compound; space group; method; result; expt.
rhombohedral NaMnScO3; R3m; r2SCAN+U; "gain of a spin spiral over the lowest collinear order 15.2 meV per magnetic atom; twist of the spin spiral 376 ° per nm; period of the spin spiral 10 Å; angle from collinear of the spiral's nearest spins that turn 60 °"; -
rhombohedral praseodymium cobalt oxide; R-3c; r2SCAN+U; "density 7.50 g/cm³; energy above competing phases -33 meV/atom"; PrCoO3 (perovskite, Pnma): density = 7.575 g/cm³ (from unit-cell volume)